Q: What does r2SCAN meta-GGA give for the (011) surface of Y8Si11 (Imm2) (ending in Si over Si)?
A: The work function is 4.14 eV.

Q: What does PBE0 give for a complex of Sn on the Si site and Mg on the Si site in α-quartz SiO₂ (remark: the host may rearrange around Mg_Si–Sn_Si(+2); the host may rearrange around Mg_Si–Sn_Si(0))?
A: The transition level above valence band (+2/0) is 0.62 eV.

Q: What does r²SCAN+rVV10 with HSE06 band edges give for P on the S site in rock-salt BaS (#225) (remark: further charges may be stable)?
A: The zero phonon line (hole capture at charge -1) is 1.69 eV, the relaxation energy (hole capture at charge -1) is 0.47 eV, the mean phonon energy (hole capture at charge -1) is 21 meV, the lower bound on the Huang Rhys factor (hole capture at charge -1) is 22.3, the classical barrier to nonradiative capture (hole capture at charge -1) is 0.79 eV and the emission peak if radiative (hole capture at charge -1) is 1.22 eV.

Q: What does r2SCAN meta-GGA give for a (110) slab of niobium sulfide (Nb₂₁S₈) (#87) (terminated by a half-occupied layer of Nb over Nb and S)?
A: The outer atoms move out from slab middle (Nb) is -0.13 Å.

Q: What does r²SCAN+rVV10 give for AgI₂Cl₄ (#44)?
A: The layer thickness between outermost nuclei is 3.17 Å, the layer spacing in the crystal is 4.60 Å and the shortest contact between layers is 3.46 Å.

Task: estimate the r2SCAN meta-GGA result for a randomly substituted solid solution of Gd₀.₇₅Y₀.₂₅AlO₃ (#62).
Answer: volume 10.3 Å³ per atom

Task: estimate the r²SCAN with HSE06 band edges result for C on P's site in Ca4GeP4 (P42/nmc) (remark: further charges may be stable).
Answer: unpaired electrons (charge +2) 1, unpaired electrons (charge 0) 1 and unpaired electrons (charge -1) 0.00

Task: estimate the r²SCAN+rVV10 result for a neutral Br vacancy defect in ordered Ba₂AsBr₀.₇₅Cl₀.₂₅ (#166) (Br-rich chemical potentials).
Answer: defect formation energy 4.32 eV

Q: What does HSE06 hybrid DFT give for the (010) surface of HgCdTe2 (Pmn21) (ending in half a plane of HgTe over HgTe, from the bulk band edges)?
A: The ionization potential is 5.42 eV.

Task: estimate the r2SCAN meta-GGA result for a (112̄0) slab of manganese selenide (MnSe) (#186) (terminated by MnSe over MnSe).
Answer: moment within spheres of topmost atoms (Mn) 4.25 μB

Q: What does r2SCAN meta-GGA give for a (210) slab of yttrium zinc nitride (Y₃ZnN) (#221) (terminated by YN (out of Y₂N) over YZn)?
A: The work function is 2.82 eV.

Task: estimate the r²SCAN+rVV10 result for the (20-1) surface of CrTi2S6 (C2/m) (ending in 3 S over CrTi2).
Answer: moment within spheres of topmost atoms (Cr) 2.44 μB

Q: What does HSE06 hybrid DFT give for La on the Sr site in perovskite HfSrS₃ (#62)?
A: The transition level above valence band (+1/0) is 2.32 eV and the transition level below conduction band (+1/0) is 0.00 eV.

Q: What does r2SCAN meta-GGA give for a (110)-oriented EuLi₂GeS₄ surface (#121) (terminated by a half-occupied layer of Li over S)?
A: The tensile surface stress averaged over directions is 0.3 N/m.

Task: estimate the r2SCAN meta-GGA result for a randomly substituted solid solution of Ca₀.₅Tm₀.₅Ni₂Ge₂ (#139).
Answer: mixing energy 4.4 meV/atom, interaction parameter 0.088 eV per shared site, density 7.66 g/cm³ and volume above Vegard's law -0.1 %

Task: estimate the r2SCAN meta-GGA result for a (101)-oriented Pr₅GeSi₂ surface (#140) (terminated by a half-occupied layer of Pr over Pr and Si).
Answer: surface energy 1.01 J/m²